Sc2SiSe [R-3m] / RPA@r²SCAN / formation energy from the elements: -1.25 eV/atom
SO3 [Ama2] / DFT-LDA (remark: doubtful) / electron band mass: 0.88 m_0
SnIn2GeP4 [Fmm2], -1.5% biaxial strain in the (001) plane / PET-OMAD-S (machine-learned potential) / elastic strain energy: 2.409 meV per atom / mean biaxial stress (tension positive): -1.107 GPa
InAuAs2 [C2/m], -0.8% biaxial strain in the (001) plane / PET-OMat-S (machine-learned potential) / elastic strain energy: 0.894 meV per atom / mean biaxial stress (tension positive): -0.794 GPa
Ca2ScCu4Ge3 [P-4m2] / DFT (PBEsol) (remark: without LO-TO splitting) / highest optical phonon frequency at Γ: 254 cm^-1
Sr4Sb2Se [I4/mmm] / DFT-LDA / electron band mass: 0.10 m_0
Ag2CrO2 [P-3m1], spins up-up-down / DFT-LDA / magnetic moment per atom: 0.16 Bohr magnetons per atom
Co6CuNi5 [Immm] / r2SCAN meta-GGA / magnetic moment per atom: 1.22 Bohr magnetons per atom